Simulation summary

When TiSnSe$_4$ (#12) is calculated with PBE+D3(BJ), the volume is 23 Å³ per atom.